First-principles data

compound, symmetry, functional, remark, result
orthorhombic VScO₄, Cmcm, DFT-r2SCAN, doubtful, hole conductivity effective mass (directional harmonic mean) 2.094 mₑ
tetragonal MgK₂GeS₄, I-42m, DFT-PBEsol, doubtful, hole conductivity effective mass (directional harmonic mean) 1.014 mₑ
monoclinic Nb₂NiO₆, C2/m, DFT-PBEsol, doubtful, hole conductivity effective mass (directional harmonic mean) 1.357 mₑ
rhombohedral TlLiO, R-3m, rev-vdW-DF2, doubtful, hole conductivity effective mass (directional harmonic mean) 1.007 mₑ
rhombohedral InRbO₂, R-3m, DFT (LDA), doubtful, hole conductivity effective mass (directional harmonic mean) 1.324 mₑ
tetragonal V₂YLaO₈, I-4, SOGGA, -, hole conductivity effective mass (directional harmonic mean) 2.113 mₑ; highest phonon frequency at q = 0 for the cell used in the calculation 833.6 1/cm
tetragonal Ag₂BeSiO₄, I-4, DFT-r2SCAN, -, hole conductivity effective mass (directional harmonic mean) 2.809 mₑ
Bi2Sn2O7, C2/m, r2SCAN+D3(BJ)-ATM, -, hole conductivity effective mass (directional harmonic mean) 1.615 mₑ